{"compound": "adsorbate-free Si(001)-(2x1)", "system": "band of the umbrella of GeH3 bonded to Ge (one mode per cell) at the reacting site after the step GeH4(g) → GeH3* + H* (at neighbouring atoms of two dimers in one row (bare Ge and bare Ge)), 2.4 nm² per periodic cell", "method": "DFT-PBEsol", "remark": "not checked against measurements; the product may have lower forms; rough, from few k-points", "in-plane infrared intensity I_x + I_y per cell [km/mol]": 65}
{"compound": "hydroxylated α-cristobalite SiO2(101) (single silanols, 4.9 OH/nm²)", "system": "band of the O-H stretch of OH bonded to Si (3 modes per cell) at the reacting site before the step O-H* + HfBr4 → O-HfBr3* + HBr, 1.6 nm² per periodic cell", "method": "DFT-PBEsol", "remark": "not checked against measurements", "infrared intensity I_⊥ (per cell, field perpendicular to the surface plane) [km/mol]": 4.5}